Simulation summary

Compound & Space group & Theory & Result & lab value \\
\hline
Al₂CrS₄ & #23 & r2SCAN & mass density 2.58 g/cm³; ΔE vs. competing phases 82 meV per atom; cohesive energy of the solid 4.28 eV atom⁻¹ & Al2CrS4 (spinel, Fd-3m): density = 3.19 g/cm³ (X-ray density) \\
zabuyelite (dilithium carbonate) & #15 & r2SCAN+D4 & mass density 2.15 g/cm³; ΔE vs. competing phases -234 meV per atom & density = 2.11 g/cm³ (monoclinic, 298 K) \\
elpasolite cesium lithium lanthanum chloride & - & r2SCAN+rVV10 & mass density 3.47 g/cm³; ΔE vs. competing phases 14 meV per atom; cohesive energy of the solid 4.06 eV atom⁻¹ & Cs2LiLaCl6 (elpasolite, Fm-3m): density = 3.3 g/cm³ (single crystal, Ce-doped) \\
Cu₂TlSb₂ & #139 & r2SCAN & mass density 8.30 g/cm³; ΔE vs. competing phases 57 meV per atom; cohesive energy of the solid 2.94 eV atom⁻¹; N(E_F) 0.30 per eV per atom & - \\
MoReN & #156 & r2SCAN & mass density 14.10 g/cm³; cohesive energy of the solid 6.22 eV atom⁻¹; N(E_F) 0.47 per eV per atom & - \\
Ca2CrReO6 & P21/c & r2SCAN+U & mass density 6.13 g/cm³; ΔE vs. competing phases -5 meV per atom; N(E_F) 0.13 per eV per atom & - \\
Fr2PdBr2Cl2 & Cmce & r2SCAN+rVV10 & mass density 5.31 g/cm³; ΔE vs. competing phases -18 meV per atom & - \\
Li2MnOSe & I4/mmm & r2SCAN & mass density 4.15 g/cm³; ΔE vs. competing phases -2 meV per atom; cohesive energy of the solid 3.97 eV atom⁻¹ & - \\